Calculated properties

When vacancy-mediated Ge diffusion in CW₂ (#162) (replacing tungsten, with a tungsten-site vacancy as its partner) is calculated with optB86b-vdW on r²SCAN geometries (remark: not checked against measurements; activation energies built on it missed their lab check), the diffusion barrier along [001] is 3.14 eV, the upper bound on the 3D migration barrier is 3.60 eV and the peak energy of the highest impurity–vacancy exchange step, measured from the most strongly bound impurity–vacancy pair is 2.88 eV.
We ran PBE0-D3(BJ) on r²SCAN+rVV10 geometries on the reaction S-S + HCl → S-Cl + H-S of one molecule with one S-S bond in a-GeS₂ (at one 2.06 Å bond picked for a low transition state, with the attacked S bonded to 1 S and 1 Ge, and the leaving S to 2 S at an angle of 107° to the bond) (remark: not checked against measurements; a learned potential made the glass) and found that its E(pre-reaction complex) − E(empty glass) − E(free molecule) is -0.18 eV.
We ran PBEsol on HSE06 geometries on a N–N defect pair (N_O–N_O) in bixbyite In₂O₃ (charge +2, spin 1, about C2 symmetry, nucleus: In with 6 O at 2.12 to 2.23 Å, 4.83 Å from the atom with the most spin, mean of 2 alike) and found that its N↑ − N↓ in the atom's Voronoi cell is 0.002 electrons.
We ran RPBE ΔSCF on r²SCAN+rVV10 geometries on an O atom (in C8H21HfO4; bonded to C and Hf; O-C 1.41 Å, O-Hf 1.94 Å; one of 2 alike) of reacted Hf(OEt)4 (turned into C8H21HfO4 (with H from the slab, on Ru)) on Ru(0001), with a full layer of H in fcc hollows (coverage 0.63 per nm²) (remark: its lab check passed, but had no case like this; other products may be lower) and found that its EB(O 1s) (EF = 0, calibrated to one experimental line) is 530.68 eV.
We ran DFT (r2SCAN) on an O atom (bonded to 2 In and 2 Zn; 2.92 Å from the defect) at interstitial H (charge +1; as a hydroxyl; nearest metals Zn at 2.2 Å, Zn at 2.3 Å, Zn at 2.5 Å, Zn at 2.7 Å and Zn at 2.7 Å) in amorphous oxide of In and Zn in the atomic ratio 1:3 (remark: such values missed their lab check; a learned potential made the glass) and found that its ¹⁷O C_Q is 1.66 MHz and its EFG asymmetry parameter η is 0.86.
We ran LAK on r²SCAN geometries on an O atom (of a hydroxyl; neighbours Ga at 1.87 Å (which has 4 O), Zn at 2.00 Å (4 O); H at 0.966 Å; 0.97 Å from the defect) at interstitial H (charge +1; as a hydroxyl; nearest metals Ga at 2.4 Å, Zn at 2.6 Å, Ga at 3.2 Å, Zn at 3.4 Å and Zn at 3.6 Å) in amorphous oxide of Ga and Zn in the atomic ratio 1:1 (remark: such values missed their lab check; a learned potential made the glass; includes a lasting rearrangement of the glass; the sign means little, as η is near 1) and found that its ¹⁷O C_Q is 6.90 MHz and its EFG asymmetry parameter η is 0.97.
When lithium interstitial at an intrinsic-type stacking fault with (111) fault plane in InSb (#216) (net charge +1 e) is calculated with r²SCAN (VASP), the net atomic charge of Li from Bader analysis, lowest-energy site in the fault is 0.9 e, the minimum Li–Sb separation for the most stable site within the fault is 2.932 Å, the lithium Bader net charge away from the fault (bulk-like site) is 0.9 e and the minimum Li–Sb distance far from the fault plane is 2.871 Å.
We ran DFT-PBEsol on a-Ru₃₆Si₂₄N₄₀ (structure obtained by quenching the liquid) (remark: some light atoms bonded to each other; its elements have begun to separate, so it may depend on the cell's size; not fully relaxed; a learned potential made the glass) and found that its density (ρ) is 6.71 g/cm3.
We ran r²SCAN on HSE06 geometries on a Hf–Y defect pair (Hf_La–Y_La) in hexagonal La₂O₃ (charge 0, spin 1/2, about C1 symmetry, nucleus: O with 1 Y at 2.22 Å and 3 La at 2.34 to 2.38 Å, 4.45 Å from the atom with the most spin, mean of 2 alike) and found that its nuclear quadrupole coupling constant of ¹⁷O is 0.63 MHz and its N↑ − N↓ in the atom's Voronoi cell is 0.060 electrons.
We ran r²SCAN+rVV10 on a surface Mo atom (bonded to 10 Mo, and to Se of the adsorbate; 0.1 Å above the adsorbate-free surface's top heavy atom; one of 2 alike) beside intact adsorbed H2Se on pristine Mo(110) (surface coverage 0.89 nm⁻²) (remark: at best metastable, as a reacted form is lower) and found that its shortest Mo–Mo bond length is 2.67 Å, its d_max(Mo–Mo) is 3.18 Å and its bond length between surface Mo and adsorbate Se is 2.59 Å.
We ran PBEsol on rescaled r²SCAN geometries on Cl in an interstitial position in NNb₂ (#162) (kick-out configuration with Cl on the N site, in equilibrium with 1 bar HCl and 1 bar H₂, provided no compound precipitates) (remark: not checked against measurements; the lowest interstitial has a host atom off its site, which may take a high barrier to reach; in the undisturbed crystal it would dissolve less, bind to vacancies more strongly and perhaps move faster) and found that its log10 of the chlorine solubility (atoms per host atom) at 100 °C is -64.3, its log10 of the chlorine solubility (atoms per host atom) at 400 °C is -38.0 and its log10 of the chlorine solubility (atoms per host atom) at 800 °C is -25.7.
When Mo(CO)₆ on Si₀.₅Ge₀.₅(100) where every dimer has OH on its Si atom and H on its Ge atom, these alternating sides along the row (intact molecule, surface coverage 0.82 nm^-2) is calculated with rev-vdW-DF2//r²SCAN+rVV10 (remark: not checked against measurements; one random arrangement of the alloy), the ΔE_ads (negative means binding) is -0.50 eV.
When NH₃-assisted hydrolysis of the Ge–Si bond in the SiGe cluster model Ge(OH)₃-SiH₃ in aqueous solution (plus 3 explicit H2O, etchant conc. 1 M, proceeding associatively) is calculated with ωB97M-V/C-PCM//B3LYP-D4 (remark: this method missed its lab check; ωB97M-V's barriers for Ge and SiGe are far above those from measured etch rates), the maximum Gibbs energy rise from the reactants or any minimum to a later transition state at 25 °C is 118.0 kJ/mol and the log10 k (Eyring, per bond, k in s⁻¹, 25 °C, 1 M etchant) is -7.9.
We ran binary-encounter-Bethe (BEB) theory on G0W0 levels//ωB97X-D3(BJ) on gaseous GeH3Et (name: ethylgermane) (remark: not checked against measurements) and found that its total electron-impact ionization cross section at 100 eV is 10.3 Å², its total electron-impact ionization cross section at 200 eV is 7.81 Å², its total electron-impact ionization cross section at 500 eV is 4.43 Å² and its total electron-impact ionization cross section at 1000 eV is 2.64 Å².
We ran DFT (r2SCAN) on the H-N interstitial pair in Ir (#225) (108-site supercell, H–N distance 4.12 Å, no shared host neighbors, H coordinated by 6 Ir and N by 4 Ir) (remark: not checked against measurements) and found that its pair binding energy (positive when binding is favorable) is 0.016 eV.
We ran r²SCAN ΔSCF on r²SCAN+rVV10 geometries on a surface O atom (bonded to 2 Si, and to Al of the adsorbate; 0.2 Å above the adsorbate-free surface's top heavy atom) beside intact adsorbed AlCl3 on bare α-quartz SiO2(0001), closed by siloxane bridges (coverage 0.70 per nm²) (remark: its lab check passed, but had no case like this) and found that its EB(O 1s) (adsorbate-free surface E_vac = 0, calibrated to one experimental line) is 539.56 eV, its ΔEB(O 1s) relative to the substrate line is 1.25 eV, its O 1s core-level shift excluding final-state screening, relative to the same line of the substrate is 1.42 eV and its final-state contribution to the O 1s core-level shift relative to the substrate peak is -0.17 eV.
We ran r²SCAN+rVV10 on lutetium-doped GaN, hexagonal BN-like polymorph with planarity enforced, 33.3% cation-site doping (wz (0001) in-plane lattice, ε∥ = +1%, 1 SQS, Ga₃₂Lu₁₆N₄₈) (remark: the same calculation in HSE06 missed its lab check) and found that its computed E_gap (counting any defect levels) is 1.8 eV.
We ran hybrid DFT (HSE06) on a vacancy of Zn in zinc-blende ZnS (F-43m) (net spin 1 μB at charge -1 and 0 μB at charge -2) (remark: one charge is never the lowest (negative U)) and found that its mass-weighted displacement ΔQ between charge states -1 and -2 is 2.90 amu^½ Å and its maximum ionic displacement between the -1 and -2 charge states is 0.19 Å.
When a Si dangling bond back-bonded to three O atoms near the Si(001)/SiO₂ interface, model 2 (2.6 Å into the amorphous SiO2 from interface 1, total charge 0, reaction: Si-Cl + H2O → Si-OH + HCl) is calculated with DFT (r2SCAN) (remark: one path at one site in one model; only H's modes are counted, with one too many at the saddle; not checked against measurements), the ZPE correction to Ea,fwd with ordinary hydrogen (protium) is -0.003 eV, the change in forward barrier height due to zero-point energy, deuterated is -0.002 eV, the zero-point correction to the reverse barrier with hydrogen is 0.105 eV, the zero-point shift of the backward barrier, ²H is 0.074 eV, the zero-point energy contribution to ΔE of reaction, with hydrogen is -0.108 eV and the reaction ZPE change, products minus reactants, with D is -0.076 eV.
We ran PBEsol on r²SCAN geometries on substitutional Ca on the Pd site in Pd₂Si (#189) (lowest-energy inequivalent site, rich limits bounded by the elemental phases or spontaneous vacancy formation, competing compounds not considered) (remark: not checked against measurements) and found that its solution energy of Ca under Pd-rich conditions, relative to bulk Ca is 0.10 eV and its solution energy of Ca under Si-rich conditions, relative to bulk Ca is -1.04 eV.
We ran r²SCAN on HSE06 geometries on a Ga–N defect pair (Ga_Al–N_O) in sapphire (Al₂O₃) (charge +2, spin 1/2, about C1 symmetry, nucleus: Al with 5 O at 1.84 to 1.98 Å and 1 N at 1.96 Å, 1.96 Å from the atom with the most spin) and found that its ²⁷Al CQ is 4.25 MHz and its N↑ − N↓ in the atom's Voronoi cell is -0.005 electrons.
We ran DFT (LDA) on a bilayer of GaSe-type Ga2SeTe (Se-Ga-Ga-Te from the bottom) in AbbA BccB stacking (sites lettered from the bottom, anions in capitals) (remark: not checked against measurements) and found that its van der Waals gap (distance between facing atomic planes) is 3.150 Å, its out-of-plane potential difference (top minus bottom, in vacuum) is 540.5 mV, its frequency of the shearing vibration between rigid layers is 14.9 cm-1 and its interlayer breathing mode frequency in the rigid-layer approximation is 23.8 cm-1.
When Ru at the Σ7 (111) twist grain boundary of fcc Cu (on Cu sites, solute coverage 2.58 atoms/nm²) is calculated with r²SCAN + Landauer transport (remark: this method missed its lab check on pure metals' clean boundaries; the solute hardly binds there; the solute's site lies off the boundary plane; the solute changed the boundary's structure; may not be converged), the impurity-induced excess boundary resistance (resistance × area) is 0.448 fΩ m², the resistance–area product (RA) is 0.552 fΩ m², the mean electron reflection probability is 38.1 % and the area-normalised Landauer conductance, G/A is 0.6903 ×10¹⁵ S/m².
When an antipolar Pbca HfO₂ (001) slab in vacuum (6 cation layers) (indexed in a 10.0 × 5.2 × 5.0 Å basis, double-sided HF adsorption, 2 per side per 52 Å² cell) is calculated with r²SCAN+rVV10 (remark: not checked against measurements; the bare film is only metastable; sensitive to the arrangement of H), the IE shift vs. bare film (from bulk Ev, avg. of both faces) is 0.48 eV.
We ran r²SCAN+rVV10 on O2 adsorbed on bare rutile GeO2(110) (coverage 0.93 per nm², intact) (remark: not checked against measurements; depends on the slab's thickness) and found that its ΔE_ads (negative means binding) is -0.28 eV.
We ran rev-vdW-DF2 on an ordered monolayer of C6H6O (R-OH → RO* + H*, R = phenyl, H* on a surface anion) on clean rutile SnO₂ (110) surface (Γ = 4.66 molecules nm⁻², 2/cell) (remark: this kind of calculation missed its lab check; sensitive to the slab's thickness; such changes were mostly too negative; may be far off, as the layer closes the slab's gap) and found that its work function shift relative to the uncoated surface, from the vacuum potential step in the absence of band bending is -2.54 eV.
We ran r²SCAN on HSE06 geometries on a Ge–vacancy defect pair (Ge_Zr–Va_O) in m-O₂Zr (charge -1, spin 1/2, on the O site with 3 Zr at a mean 2.09 Å, about C1 symmetry, nucleus: Zr with 6 O at 2.04 to 2.28 Å, 2.89 Å from the atom with the most spin) and found that its N↑ − N↓ in the atom's Voronoi cell is 0.170 electrons.
We ran DLPNO-CCSD(T)/CBS//B3LYP-D4 plus ωB97M-V/SMD solvation on the Si-O hydrolysis step in acidic wet etching of SiO₂ (modeled by the Si(OSiH₃)₂F-OSiH₃ cluster) with aqueous H₃O⁺ (plus 3 explicit H2O, etchant conc. 1 M, proceeding associatively) (remark: this method missed its lab check; probably too high, as the hydronium must stay beside the bond) and found that its log10 k (Eyring, per bond, k in s⁻¹, 25 °C, 1 M etchant) is -5.4.
We ran r²SCAN with semicore states on a Zn atom (bonded to 4 O at 1.87 to 2.23 Å) in a-In–Ga–Zn–O with cation ratio In:Ga:Zn = 2:1:2 (non-defective cell, melt-quench realization 5) (remark: such values missed their lab check; a learned potential made the glass) and found that its ⁶⁷Zn quadrupole coupling constant (C_Q) is 32.4 MHz.
We ran DFT (r2SCAN) on a Zn atom (bonded to 6 O; 3.58 Å from the defect) at an O vacancy (charge 0; the missing O was bonded to 1 In and 2 Zn; nearest metals Zn at 1.7 Å, Zn at 1.8 Å, In at 1.8 Å, In at 3.2 Å and Ga at 3.5 Å) in amorphous In-Ga-Zn oxide (In:Ga:Zn = 3:1:2) (remark: such values missed their lab check; a learned potential made the glass) and found that its ⁶⁷Zn quadrupole coupling constant (C_Q) is 12.0 MHz and its EFG asymmetry parameter η is 0.27.
When a N–vacancy defect pair (N_O–Va_Al) in rhombohedral AlLaO₃ (charge-state-specific ground-state geometry) is calculated with hybrid DFT (HSE06) (remark: rough, as the host's stress is far from linear; the supercell may bias an open shell's anisotropy; not checked against measurements), the CTL (+2/+1) referenced to the valence band edge, cell volume changed hydrostatically by -1.5% is 1.706 eV, the CTL (+2/+1) referenced to the valence band edge, cell volume changed hydrostatically by +1.5% is 1.773 eV, the Fermi level above EV at which the stable charge state changes between +2 and +1, with +2% biaxial strain in the (001) plane is 1.729 eV, the (+2/+1) charge transition level above the VBM at -1% strain under uniaxial stress along [100], most favorable defect orientation is 1.667 eV and the (+2/+1) charge transition level above the VBM at +1% strain under uniaxial stress along [100], most favorable defect orientation is 1.735 eV.
We ran HSE06 on r²SCAN geometries on a Zn atom (bonded to 4 O; 3.23 Å from the defect) at an O vacancy (charge 0; the missing O was bonded to 1 Ga and 2 Zn; nearest metals Ga at 1.5 Å, Zn at 1.5 Å, Zn at 2.2 Å, Zn at 3.2 Å and Zn at 3.6 Å) in amorphous Ga-Zn oxide (Ga:Zn = 1:5) (remark: such values missed their lab check; a learned potential made the glass) and found that its ⁶⁷Zn quadrupole coupling constant (C_Q) is -25.2 MHz.